DFT results

Calculations on the band of the rock of CH3 bonded to N (the 2nd highest in wavenumber of 3 such; 2 modes per cell) at the reacting site after the step O-Mo(NMe2)3* → O-MoH(NMe2)2* + MeN=CH2 (earlier: Mo(NMe2)4 binds at O-H and loses NMe2 as HNMe2) on SiO₂(101) (α-cristobalite, 4.9 single silanols/nm²) (1.6 nm² cell) with r²SCAN+rVV10 (remark: such values missed their lab check in r2SCAN+rVV10; the product may have lower forms) yield an intensity-weighted mean harmonic frequency of 1130 cm-1 and a harmonic vibrational frequency upon H-to-D isotopic substitution of 913 cm-1.